r2SCAN gives GaAl4AsSb4 (Imm2) a hole conductivity effective mass (directional harmonic mean) of 0.187 m₀. PBEsol gives HfSi3O8 (Immm) a hole conductivity effective mass (directional harmonic mean) of 1.528 m₀. r2SCAN gives AgLiO4S (I-4, no. 82) (remark: doubtful) a hole conductivity effective mass (directional harmonic mean) of 8.036 m₀. r2SCAN+D3(BJ)-ATM gives N2NaTa (I-42d, no. 122) a hole conductivity effective mass (directional harmonic mean) of 1.511 m₀. rVV10 gives an isolated sheet of Br6Ge2Pb (C2/m, no. 12) (layer count 2) (remark: doubtful) a hole conductivity effective mass (directional harmonic mean) of 1.401 m₀. r2SCAN+D3(BJ) predicts that an isolated sheet of S4TeZr (C2/m, no. 12) (layer number N = 1) (remark: doubtful) has a hole conductivity effective mass (directional harmonic mean) of 0.313 m₀. HSE06 gives CaGeO6Se (P312, no. 149) (remark: doubtful) a hole conductivity effective mass (directional harmonic mean) of 5.187 m₀. r2SCAN-L predicts that F8Sn2Zr (C2/m, no. 12) has a hole conductivity effective mass (directional harmonic mean) of 1.221 m₀. r2SCAN+D3(BJ) gives an isolated sheet of MgPSe3 (R-3, no. 148) (layer number N = 1) a hole conductivity effective mass (directional harmonic mean) of 0.555 m₀. r2SCAN predicts that Cd2HgMgTe4 (R3m, no. 160) has a hole conductivity effective mass (directional harmonic mean) of 0.172 m₀. HSE06 predicts that BrClCs4N6 (Cmmm, no. 65) (remark: doubtful) has a hole conductivity effective mass (directional harmonic mean) of 3.529 m₀. PBEsol gives Be4CN8Si3 (C2, no. 5) a hole conductivity effective mass (directional harmonic mean) of 0.710 m₀ and an energy of mixing ΔE_mix (reference states: BeCN2 and BeSiN2, both in space group I-42d) of 64.46 meV per atom. LDA predicts that Ba4BiO2P2SbZn4 (P1, no. 1) (remark: doubtful: the gap is so narrow that the bands may be inverted) has a hole conductivity effective mass (directional harmonic mean) of 0.193 m₀. HISS predicts that As2Se3 (P-3m1, no. 164) (remark: doubtful) has a hole conductivity effective mass (directional harmonic mean) of 0.423 m₀. vdW-DF-cx predicts that SrCa5O6 (C2/m) has a hole conductivity effective mass (directional harmonic mean) of 0.829 m₀. HSE06 predicts that CaO6SrTi2 (I-42m, no. 121) (remark: doubtful) has a hole conductivity effective mass (directional harmonic mean) of 1.614 m₀.